Calculations on CaNiIr2Al4 [R-3m] with DFT-r2SCAN yield an E<sub>form</sub> of -0.7 eV atom⁻¹. With DFT-r2SCAN, we obtain for intermetallic In<sub>5</sub>SnBi [P4/mmm] an E<sub>form</sub> of 0.1 eV atom⁻¹. Calculations on Tl3MnCl6 [P-1] with r2SCAN+U+rVV10 yield an E<sub>form</sub> of -1.2 eV atom⁻¹. Calculations on RbTiSbO<sub>4</sub> [P2<sub>1</sub>/m] with DFT-r2SCAN yield an E<sub>form</sub> of -2.3 eV atom⁻¹. Calculations on KGd(SO<sub>4</sub>)<sub>2</sub> [P-1] with DFT-r2SCAN yield an E<sub>form</sub> of -2.3 eV atom⁻¹. With DFT-r2SCAN, we obtain for Nb3In [Pm-3n] an E<sub>form</sub> of -0.1 eV atom⁻¹. Calculations on intermetallic Ti<sub>3</sub>VRh<sub>12</sub> [P4/mmm] with DFT-r2SCAN yield an E<sub>form</sub> of -0.6 eV atom⁻¹. With DFT-r2SCAN, we obtain for NbWIrPt [Pmmm] an E<sub>form</sub> of -0.5 eV atom⁻¹. Calculations on intermetallic Ba<sub>5</sub>Au<sub>2</sub>Zn [I4/mcm] with DFT-r2SCAN yield an E<sub>form</sub> of -0.4 eV atom⁻¹. Calculations on intermetallic V<sub>6</sub>PtGa<sub>5</sub> [Immm] with DFT-r2SCAN yield an E<sub>form</sub> of -0.4 eV atom⁻¹. Calculations on niobium chromium gallium carbide (NbCrGaC) [P-6m2] with DFT-r2SCAN yield an E<sub>form</sub> of -0.3 eV atom⁻¹. With r2SCAN+rVV10, we obtain for Cs<sub>5</sub>I<sub>3</sub>Br<sub>2</sub> [C2/m] an E<sub>form</sub> of -1.9 eV atom⁻¹. With r2SCAN+U, we obtain for cadmium chromium plutonium oxide (CdCrPuO<sub>6</sub>) [P-31c] an E<sub>form</sub> of -2.1 eV atom⁻¹. Calculations on CuNi<sub>2</sub>Mn<sub>3</sub>(PO<sub>4</sub>)<sub>6</sub> [P1] with r2SCAN+U yield an E<sub>form</sub> of -2.1 eV atom⁻¹. With DFT-r2SCAN, we obtain for Mo<sub>2</sub>Ru<sub>5</sub>SiB<sub>2</sub> [P4/mbm] an E<sub>form</sub> of -0.4 eV atom⁻¹. Calculations on BaEuSi [Pnma] with DFT-r2SCAN yield an E<sub>form</sub> of -0.5 eV atom⁻¹.